Computed values

According to DFT (LDA), an ultrathin sheet of cobalt niobium sulfide CoNbS4 has a WF of 5.32 eV.

According to DFT (LDA), an ultrathin sheet of tungsten rhenium telluride WReTe4 has a WF of 4.69 eV.

At the DFT (LDA) level, a sheet of TaIrTe4 (-0.5% biaxial strain in its plane) shows a WF of 4.72 eV.

According to DFT-PBEsol, a sheet of VSn3S8 (+1.5% biaxial strain in its plane) (remark: doubtful: the cells may be in different spin or electronic states, so their differences needn't come from the stated change) has a WF of 6.31 eV.

At the DFT-r2SCAN level, a sheet of HfSnSe2Te2 (remark: doubtful) shows a WF of 5.56 eV.

At the revPBE level, an ultrathin sheet of TiSSe (in-plane uniaxial ε = +1.2%, ⊥ shortest lattice translation) shows a WF of 5.37 eV.

At the DFT-PBEsol level, an ultrathin sheet of vanadium ditelluride shows a WF of 5.07 eV.

At the DFT-PBE level, an ultrathin sheet of zirconium tin selenide ZrSnSe4 shows a WF of 5.87 eV.

According to DFT-PBE, a sheet of HfZrVSe6 (+2% biaxial strain in its plane) (remark: doubtful) has a WF of 5.58 eV.

According to DFT (LDA), an ultrathin sheet of GaCuAsCl (using the CuScAsCl cell parameters) (remark: doubtful) has a WF of 4.28 eV.

According to DFT-PBE, an ultrathin sheet of ReMoTi2SeS7 (remark: doubtful) has a WF of 5.77 eV.

According to DFT-PBE, an ultrathin sheet of niobium disulfide has a WF of 5.32 eV.